Calculated properties

| compound | space group | case | theory | min. optical phonon freq. at Γ (imag. as negative) [cm⁻¹] |
|---|---|---|---|---|
| Ti2PtSSe5 | #156 | under an applied pressure of 4 GPa | rVV10 | 36.50 |
| Ga4BP5 | #160 | - | DFT (PBEsol) | 60.86 |
| B1 lead sulphide | - | [110]–[001] shear strain: +1.5% | rev-vdW-DF2 | 45.73 |
| CaPdBi | #216 | - | DFT-LDA | 108.3 |
| HgAlSBr | #156 | fixed HgAlSCl cell | rVV10 | 24.68 |
| NiCuTe | #216 | -2% equibiaxial strain in (001) | DFT (PBEsol) | 115.3 |
| Hf2TiTe6 | #164 | -2% equibiaxial strain in (0001) | r²SCAN+D3(BJ) | 18.63 |
| Ga5P4Sb | R3m | at 6 GPa | DFT (PBEsol) | 33.99 |